Calculated properties

TiCl4/SiH2Cl2 thermal ALD of TiSi2 on Si/Ti-terminated C54-TiSi2(131) (a < b < c axes), doses: 10 Pa for 2 s then 100 Pa for 10 s, with 5 s purges by a mean-field microkinetic model on r²SCAN+rVV10//rev-vdW-DF2 (worse than guessing on published processes) (remark: this model missed its lab check; some by-products' volatility is assumed; saturation is unsure, as dense layers rebuild the surface; no growth of TiSi2; that may be false, as this functional puts deposition too far uphill) → net Si growth per cycle (200 °C) 0.00 atoms/nm², net Ti growth per cycle (200 °C) 0.00 atoms/nm², net Si growth per cycle (300 °C) 0.00 atoms/nm², net Ti growth per cycle (300 °C) 0.00 atoms/nm², net Si growth per cycle (400 °C) 0.00 atoms/nm², net Ti growth per cycle (400 °C) 0.00 atoms/nm²
plasma-free ALD of ZrSi2 on the Si-terminated (021) face of ZrSi2 (axes ordered c < a < b) with alternating ZrI4 and SiH3CH3 pulses, ZrI4 first, doses: 10 Pa for 2 s then 100 Pa for 10 s, with 5 s purges by a mean-field microkinetic model on optB88-vdW//rev-vdW-DF2 (worse than guessing on published processes) (remark: this model missed its lab check; saturation is unsure, as dense layers rebuild the surface; no growth of ZrSi2, with solid C favoured; that may be false, as this functional puts deposition too far uphill; not yet steady) → net Si growth per cycle (300 °C) 0.014 atoms/nm², net Zr growth per cycle (300 °C) 0.0068 atoms/nm²
thermal atomic layer deposition of Ti5Si3 from Ti(CH3)Cl3 followed by SiH2Cl2 on the mixed Si/Ti-terminated Ti5Si3(0001) surface, doses: 10 Pa for 2 s then 100 Pa for 10 s, with 5 s purges by a mean-field microkinetic model on rev-vdW-DF2 (worse than guessing on published processes) (remark: this model missed its lab check; growth from the precursor alone may be false; the model has no sink for the precursor's carbon, so any that stays limits growth; some by-products' volatility is assumed; saturation is unsure, as dense layers rebuild the surface; no growth of Ti5Si3, with solid TiC favoured; that may be false, as this functional puts deposition too far uphill) → net Si growth per cycle (100 °C) 0.00 atoms/nm², net Ti growth per cycle (100 °C) 0.00 atoms/nm², net Si growth per cycle (200 °C) 0.00 atoms/nm², net Ti growth per cycle (200 °C) 0.00 atoms/nm², net Si growth per cycle (300 °C) -0.020 atoms/nm², net Ti growth per cycle (300 °C) -0.033 atoms/nm²
thermal ALD of TiSi on Si-terminated TiSi(210) (axes b < c < a) from Ti(CH3)2Cp2, then SiH4, doses: 10 Pa for 2 s then 100 Pa for 10 s, with 5 s purges by a mean-field microkinetic model on RPBE//rev-vdW-DF2 (worse than guessing on published processes) (remark: this model missed its lab check; growth from the precursor alone may be false; the model has no sink for the precursor's carbon, so any that stays limits growth; no growth of TiSi; that may be false, as this functional puts deposition too far uphill) → net Si growth per cycle (400 °C) 0.00 atoms/nm², net Ti growth per cycle (400 °C) 0.00 atoms/nm²